Ca₂LaCP (#99) | rev-vdW-DF2 | calculated E_g: 0.0 eV